Simulation summary

Within PBEsol + Boltzmann transport with a constant relaxation time, P1 Ru2 [#62] (at the r2SCAN equilibrium geometry, lattice constants ordered b < a < c) (remark: the same calculation in r2SCAN missed its lab check on Hall coefficients for a constant mean free path; a component's sign depends on the scattering that is assumed) is found to have an ordinary low-field Hall coefficient RH for B ∥ a at 295 K (negative for electrons) of -3.93 ×10⁻¹⁰ m³/C, a low-field Hall coefficient R0 for H ∥ b at T = 295 K of -9.99 ×10⁻¹⁰ m³/C, a low-field ordinary Hall coefficient RH at 295 K for B ∥ c of -3.43 ×10⁻¹⁰ m³/C and a directional mean of the ordinary Hall coefficient for ωcτ ≪ 1 at 295 K (RH < 0 for electrons) of -5.79 ×10⁻¹⁰ m³/C.

Within DFT-r2SCAN, iridium in place of an nickel atom in amorphous Ni60Nb40 (arithmetic mean over sites) (remark: not checked against measurements; a learned potential made the glass; only 2 sites gave a value) is found to have an energy of substitution with Ir and Ni chemical potentials taken from the bulk elements of -0.53 eV.

an unsupported (101) nanosheet comprising 6 cationic layers of t-HfO2 (P42/nmc) (indexed on a 3.6 × 3.6 × 5.2 Å cell, bare, doped with 1 Ta for Hf and 1 N for O per 45 Å² cell, dopants in the second cation layer) was studied in r2SCAN on r2SCAN+rVV10 geometries (remark: the same calculation in r2SCAN+rVV10 missed its lab check; includes the doped film's leaving its phase; the doped film is only metastable with the dopants in the middle), where its segregation energy from the film's middle (negative if favorable) equals -1.16 eV per Ta.

gaseous CF3CH was studied in ωB97M-V//ωB97X-D3(BJ) (remark: not checked against measurements), where its electron affinity (adiabatic) equals 2.04 eV.

Within HSE06 ΔSCF on r2SCAN geometries, an O atom (neighbours Ga at 1.83 Å (which has 4 O), Ga at 1.88 Å (4 O), Zn at 2.02 Å (4 O)) in amorphous mixed oxide of indium, gallium and zinc in the atomic proportions 1:3:2 (quenched, defect-free, sample ID 5) (remark: not checked against measurements; a learned potential made the glass) is found to have an O 1s core-level shift (CLS) from the mean O binding energy in the pristine film of -0.13 eV.

gaseous FeI (name: iron monoiodide) was studied in ωB97M-V without VV10//ωB97X-D3(BJ) (remark: not checked against measurements; a ground state's spin is unsure), where its electronic contribution to the mean static polarizability equals 11.8 Å3.

Within HSE06 on r2SCAN+rVV10 geometries, a free-standing (001) film of 2 cation layers cut from polar orthorhombic (Pca21) HfO2 (polar axis c, with 2 × (O replaced by 2 F) on each face per 26 Å² cell, faces named by its polarization as cut) (remark: not checked against measurements; the film left that phase as it relaxed, and what it became depends on the search; rough, as the bare film leaves this phase) is found to have a reaction energy ΔEr of the pristine film with HF, releasing H2O, per O replaced by 2 F (negative if favourable) of -2.216 eV.

The reaction N-H* + MoO2Cl2 → N-MoO2Cl* + HCl at a full inhibitor layer of hexafluoroacetylacetone (enol) (bound by Hhfac + NH2* → C5HO2F6* + NH3; 1.7 per nm²) on a-Si3N4 surface bearing 4.3 NH2 groups and 4.3 NH groups per nm² (surface cell area 1.16 nm²) was studied in optB88-vdW//r2SCAN+rVV10 (remark: not checked against measurements; its edge-sharing tetrahedra may be unusually reactive; one patch of a glass that a learned potential made; the slab has a lower form), where its ETS relative to the separated reactants equals 0.53 eV, its activation barrier relative to the adsorbed state equals 1.06 eV, its adsorbed-product state energy with respect to the isolated reactants equals 0.15 eV and its ΔE_rxn (separated reactants → separated products) equals 0.39 eV.

Within r2SCAN+rVV10 on rev-vdW-DF2 geometries, an ordered monolayer of the carboxylic acid C19H38O2 (R-COOH → RCOO* + ½ H2, R = octadecyl) on pristine Au(111) (5.49 molecules per square nanometre, with 2 in the computational cell) (remark: this kind of calculation missed its lab check; such changes were mostly too negative; without the herringbone reconstruction) is found to have a change in work function after coating (Δφ) of -0.86 eV.

Within DFT (LDA), a superlattice built from repeated rutile TiO2/ZrO2 (100) bilayers (5 and 1 cation planes in turn, stress-free, space group P2, the ideal rutile cell's axes, single domain at 0 K and fixed strain) (remark: the same calculation in r2SCAN+rVV10 missed its lab check; the rutile cell can't hold a distortion that may lower it; functionals disagree on how polar it is; the cell is polar, so this may be a frozen ferroelectric's response; its symmetry isn't settled; undoped rutile TiO2 comes out much too soft) is found to have a Tr(ε_static)/3 of 3070, a static permittivity ε⊥ perpendicular to the layers of 127, a static k-value in the a direction of 127, an εb(0) of 158 and a static permittivity εc of 8940.

an adatom of Pd on free-standing monolayer PdSe2 (pentagonal) was studied in r2SCAN+rVV10 + SOC (remark: such values missed their lab check), where its (+/0) CTL above the VBM equals -0.19 eV, its (+/0) CTL below the CBM equals 1.79 eV, its (+1/0) transition level referenced to vacuum equals -5.79 eV, its (0/-) CTL above the VBM equals 1.28 eV, its (0/-) CTL below the CBM equals 0.32 eV and its (0/-1) transition level referenced to vacuum equals -4.32 eV.

rutile-type TiO2 with 1 substitutional Ca on the Ti sublattice and 2 interstitial H per 16-formula-unit cell (energetically most favorable arrangement found, stress-free (P1), referred to the ideal rutile cell with a ≤ b) was studied in DFT (LDA) (remark: the same calculation in r2SCAN+rVV10 missed its lab check; the rutile cell can't hold a distortion that may lower it; undoped rutile TiO2 comes out much too soft), where its soft-mode frequency (E ∥ a) equals 168 cm-1, its soft-mode wavenumber along b equals 169 cm-1, its soft TO mode frequency for E ∥ c equals 151 cm-1, its soft-mode fraction of the ionic dielectric tensor component ε_ion,aa equals 0.37, its soft-mode fraction of the ionic dielectric constant along b equals 0.35 and its soft-mode fraction of the ionic dielectric constant along c equals 0.40.